{"compound": "orthorhombic Ga5P2AsSb2", "space_group": "Imm2, No. 44", "method": "GGA-PBEsol", "formation energy [eV per atom]": -0.22}
{"compound": "monoclinic Mg4CuIn", "space_group": "C2/c, No. 15", "method": "HSE06 hybrid DFT", "remark": "doubtful: it includes the strain energy of another functional's geometry", "formation energy [eV per atom]": -0.09}
{"compound": "orthorhombic HfPt3Pd4", "space_group": "Immm, No. 71", "method": "DFT-LDA", "remark": "doubtful: it includes the strain energy of another functional's geometry", "formation energy [eV per atom]": -0.56}
{"compound": "monoclinic Sc2Sb2Se3Te3", "space_group": "Cm, No. 8", "method": "vdW-DF3-opt1", "remark": "doubtful: it includes the strain energy of another functional's geometry", "formation energy [eV per atom]": -0.76}
{"compound": "rhombohedral CaLaY2In8", "space_group": "R3m, No. 160", "method": "MACE-MPA-0 (machine-learned potential)", "formation energy [eV per atom]": -0.37}
{"compound": "Pd5AuIn6", "space_group": "P2/m", "method": "PET-OMAD-S (machine-learned potential)", "remark": "doubtful", "formation energy [eV per atom]": -0.45}
{"compound": "hexagonal Mg3CuAl3Ge2", "space_group": "P-62m, No. 189", "method": "PET-OMat-S (machine-learned potential)", "formation energy [eV per atom]": -0.17}
{"compound": "tetragonal Ti4FeZn", "space_group": "P4/mmm, No. 123", "method": "MS0", "remark": "doubtful: it includes the strain energy of another functional's geometry", "formation energy [eV per atom]": -0.25}
{"compound": "orthorhombic Hf2ScPdCu2Zn3", "space_group": "Amm2, No. 38", "method": "MS-PBEl", "remark": "doubtful: it includes the strain energy of another functional's geometry", "formation energy [eV per atom]": -0.38}
{"compound": "monoclinic K2RuBr6", "space_group": "C2/m, No. 12", "method": "r2SCAN meta-GGA", "formation energy [eV per atom]": -1.26}
{"compound": "IrRh4", "space_group": "R-3m", "method": "GGA-PBEsol", "formation energy [eV per atom]": -0.01}
{"compound": "monoclinic NbVSe4", "space_group": "C2/m, No. 12", "method": "rVV10", "formation energy [eV per atom]": -0.71}
{"compound": "FrCdI3", "space_group": "C2/m", "method": "mBEEF", "remark": "doubtful: it includes the strain energy of another functional's geometry", "formation energy [eV per atom]": -1.24}
{"compound": "trigonal Pb7GaSn", "space_group": "P312, No. 149", "method": "PET-MAD-S 1.6 (machine-learned potential)", "formation energy [eV per atom]": 0.08}
{"compound": "Co3Ag3Cu", "space_group": "R3m", "method": "r2SCAN meta-GGA", "formation energy [eV per atom]": 0.30}
{"compound": "monoclinic MoReS3Se", "space_group": "P2/m, No. 10", "system": "nanosheet, thickness 1 layer", "method": "rev-vdW-DF2", "remark": "doubtful: it includes the strain energy of another functional's geometry", "formation energy [eV per atom]": -0.60}
{"compound": "Ni3AgSn2Bi", "space_group": "Cm", "method": "HSE06 hybrid DFT", "remark": "doubtful: it includes the strain energy of another functional's geometry", "formation energy [eV per atom]": -0.04}
{"compound": "cubic HfCrFeAl", "space_group": "F-43m, No. 216", "method": "MACE-MPA-0 (machine-learned potential)", "formation energy [eV per atom]": -0.17}
{"compound": "Cd4HgS3Te2", "space_group": "Cm", "method": "SCAN+rVV10", "remark": "doubtful: it includes the strain energy of another functional's geometry", "formation energy [eV per atom]": -0.54}
{"compound": "monoclinic CaPS3", "space_group": "C2/m, No. 12", "method": "PET-MAD-S 1.6+D3(BJ) (machine-learned potential)", "formation energy [eV per atom]": -1.28}
{"compound": "trigonal RbCdBiBr6", "space_group": "P312, No. 149", "method": "HSE06 hybrid DFT", "formation energy [eV per atom]": -1.19}
{"compound": "RuS", "space_group": "P4/nmm", "method": "rVV10", "formation energy [eV per atom]": -0.39}
{"compound": "cubic TiMnFeCo", "space_group": "F-43m, No. 216", "method": "vdW-DF-C09", "remark": "doubtful: it includes the strain energy of another functional's geometry", "formation energy [eV per atom]": -0.19}
{"compound": "orthorhombic YSc2CuAl3Ge2", "space_group": "Amm2, No. 38", "method": "vdW-DF", "remark": "doubtful: it includes the strain energy of another functional's geometry", "formation energy [eV per atom]": -0.60}
{"compound": "orthorhombic RbKPtTe2", "space_group": "Imm2, No. 44", "method": "r2SCAN+rVV10", "remark": "doubtful: it includes the strain energy of another functional's geometry", "formation energy [eV per atom]": -0.94}
{"compound": "Zr2CoNi", "space_group": "P21/m", "method": "r2SCAN+rVV10", "formation energy [eV per atom]": -0.34}
{"compound": "Ti8NbWN10", "space_group": "Cmmm", "method": "mBEEF", "remark": "doubtful: it includes the strain energy of another functional's geometry", "formation energy [eV per atom]": -1.52}
{"compound": "monoclinic Sc2AlN3", "space_group": "P2_1/m, No. 11", "method": "r2SCAN+D3(BJ)", "formation energy [eV per atom]": -1.93}
{"compound": "tetragonal Mg2HfZn3", "space_group": "P4/mmm, No. 123", "method": "r2SCAN+D3(BJ)-ATM+SOC", "remark": "doubtful: it includes the strain energy of another functional's geometry", "formation energy [eV per atom]": -0.14}
{"compound": "tetragonal Au5Cu3", "space_group": "P4/mmm, No. 123", "method": "MACE-MPA-0 (machine-learned potential)", "formation energy [eV per atom]": -0.04}
{"compound": "orthorhombic Sr3Sn2GeF18", "space_group": "Immm, No. 71", "method": "DFT-LDA", "remark": "doubtful: it includes the strain energy of another functional's geometry", "formation energy [eV per atom]": -3.24}
{"compound": "InAlS3", "space_group": "Cmc21", "method": "PBEsol+D3", "remark": "doubtful: it includes the strain energy of another functional's geometry", "formation energy [eV per atom]": -0.92}